formula, symmetry, method, remark, result
Au3AgZn4, R-3m, DFT-PBEsol, without LO-TO splitting, highest zone-center phonon frequency 164 cm⁻¹
SrBeSbH, P3m1, DFT-r2SCAN, -, static dielectric constant 13